Simulation summary

With RPBE ΔSCF on r2SCAN+rVV10 geometries, we obtain for a surface Al atom (bonded to 6 Al, and to Cl of the adsorbate; 0.3 Å above the adsorbate-free surface's top heavy atom) beside the adsorbed product of the step AlCl3 → AlCl2* + Cl* on pristine Al(111) (adsorbed at an areal density of 0.91/nm²) (remark: its lab check passed, but had no case like this; the product may have lower forms) a binding energy of the Al 2p3/2 photoemission line (zero at the Fermi level, calibrated using one measured line) of 73.03 eV and a XPS chemical shift of Al 2p3/2 from the substrate component of 0.39 eV. Calculations on a surface Al atom (bonded to F and 4 O, and to As of the adsorbate; 1.8 Å below the adsorbate-free surface's top heavy atom) beside intact adsorbed AsH3 on amorphous Al2O3 with 7.2 F per nm² (coverage 0.90 per nm²) with HSE06 ΔSCF on r2SCAN+rVV10 geometries (remark: its lab check passed, but had no case like this; one small patch, and a learned potential made the glass; the surface is metastable, as it has a lower form; its calibration, in a metal, may not carry over) yield an Al 2p3/2 BE (vs. E_vac of the adsorbate-free surface, one-point calibration to experiment) of 81.72 eV. With r2SCAN ΔSCF on r2SCAN+rVV10 geometries, we obtain for an Al atom (in C3H11AlNO3; bonded to H, O and N, and to O of the surface) of the adsorbed product of the step O-AlH2(NMe3)* + O3 → O-AlH(NMe3)(OOOH)* (earlier: AlH3(NMe3) binds at O-H and loses H as H2) on OH-terminated α-cristobalite SiO2(101) bearing 4.9 single Si–OH groups per square nanometer (adsorbed at an areal density of 0.61/nm²) (remark: its lab check passed, but had no case like this; its calibration, in a metal, may not carry over; the product may have lower forms) an Al 2p3/2 BE (vs. E_vac of the adsorbate-free surface, one-point calibration to experiment) of 79.99 eV.